HfZrGe2O8 (Pm, no. 6) by GGA-PBE → average distance from Ge to its 5 nearest neighbors 1.864 Å
Hf2TiGeO8 (P1, no. 1) by GGA-PBE → average distance from Ge to its 5 nearest neighbors 1.887 Å